Simulation summary

Crystal  Space group  System  Functional  Remark  Volume [Å3/atom]
YTeBr  P4/nmm  -  r2SCAN meta-GGA  -  27.8
Cd2HgZnTe4  Amm2  -  GGA-PBEsol  -  32.6
ZrNbAl  P6_3/mmc  -  r2SCAN meta-GGA  -  18.8
Rh2LiSi2  P4/mbm  -  r2SCAN+rVV10  -  13.3
Cr3C  Immm  -  r2SCAN meta-GGA  -  10.2
Y2Ga2AlN5  R-3m  -  r2SCAN meta-GGA  -  11.2
ordered WSe0.25Te1.75  Cm  -  r2SCAN+rVV10  -  25.1
CaNiSi2  R3m  -  WC  -  17.6
YbNi4Au  F-43m  -  HSEsol  doubtful  13.7
Y5InN6  P2/m  +2.4% (010) biaxial strain  PET-OMat-S (machine-learned potential)  -  15.0
phosphorus trichloride  P6_3  pressure: 0.5 GPa  HSE06+D3  -  30.0
Ca2BiSb2  Immm  +1.2% (100) biaxial strain  r2SCAN meta-GGA  -  30.9